Calculated properties

compound, symmetry, case, functional, E − E_VBM of occupied surface states [eV], E_CBM − E_SS (lowest unoccupied surface state) [eV], mean of the two principal surface stresses (tension positive) [N/m]
Al2Ge2O7, #15, "(110) face, outermost layer a half-occupied layer of Ge2O2, subsurface O", r²SCAN, 0.13, 0.36, 1.5